Computed values

Formula & Symmetry & Case & Theory & Remark & Result \\
\hline
MnTi$_7$Ta$_4$Hf$_4$ & P$\bar{4}$3m & cell parameters taken from Hf$_4$Ta$_4$MnRu$_7$ & DFT (PBEsol) & - & average nearest-neighbor distance 2.684 Å; average distance from the Ti site to its 8 nearest neighbors 2.752 Å \\
Pt$_4$Ru$_5$ & I4/mmm & uniaxial ε_[110] = +3%, ε$_⊥$ = 0 & DFT (r2SCAN) & - & average nearest-neighbor distance 2.672 Å; distance from platinum to the closest atom in its first coordination shell 2.684 Å; maximum first-shell bond length around platinum 2.923 Å \\
WMoC & Pca21 & +1.6% uniaxial strain along [001], other dimensions held & DFT (r2SCAN) & - & average nearest-neighbor distance 2.112 Å; distance from carbon to the closest atom in its first coordination shell 2.109 Å; maximum first-shell bond length around carbon 2.141 Å \\
SrGaSiH & P3m1 & - & hybrid DFT (HSE06) & doubtful: two programs disagree under PBEsol & average nearest-neighbor distance 2.107 Å; distance from gallium to the closest atom in its first coordination shell 1.754 Å; maximum first-shell bond length around gallium 1.754 Å \\
GaCoCu$_2$Se$_4$ & Fmm2 & up-up-down spin configuration & DFT (PBEsol) & - & average nearest-neighbor distance 2.340 Å \\
ordered Cs$_{0.5}$K$_{0.5}$Te$_{0.5}$Se$_{0.5}$ & P3m1 & cell parameters taken from CsRbTeSe & hybrid DFT (HSE06) & - & average nearest-neighbor distance 3.130 Å; average distance from the K site to its 6 nearest neighbors 3.572 Å \\
CuNi$_2$ & P$\bar{3}$m1 & (0001) plane strained biaxially by +1.5%, remaining dimensions unchanged & DFT (PBEsol) & - & average nearest-neighbor distance 2.465 Å; distance from nickel to the closest atom in its first coordination shell 2.447 Å; maximum first-shell bond length around nickel 2.507 Å \\
ordered Hf$_{0.5}$Ti$_{0.5}$PdNiAl & Pmn2$_1$ & (001) plane strained biaxially by +2%, remaining dimensions unchanged & DFT (r2SCAN) & - & average nearest-neighbor distance 2.629 Å; distance from aluminum to the closest atom in its first coordination shell 2.614 Å; maximum first-shell bond length around aluminum 3.158 Å \\
IrSi$_2$ & C2/m & cell parameters taken from IrGe$_2$ & DFT (r2SCAN) & - & average nearest-neighbor distance 2.499 Å; first-shell ⟨d⟩ at the Si site 2.649 Å \\
Pb$_2$Zn$_2$Ba$_3$Ge$_2$ & Cm & cell parameters taken from Ba$_3$Zn$_2$Sn$_2$Pb$_2$ & DFT (r2SCAN) & - & average nearest-neighbor distance 2.952 Å; average distance from the Ge site to its 3 nearest neighbors 2.770 Å \\
SnPd$_4$Ag & F$\bar{4}$3m & cell parameters taken from AgCu$_4$Sn & DFT (PBEsol) & - & average nearest-neighbor distance 2.595 Å; average distance from the Pd site to its 6 nearest neighbors 2.455 Å \\
LaCdPS & R-3m & +1.8% shear strain between [0001] and [1-100] & DFT (r2SCAN) & - & average nearest-neighbor distance 2.735 Å; distance from phosphorus to the closest atom in its first coordination shell 2.706 Å; maximum first-shell bond length around phosphorus 2.746 Å \\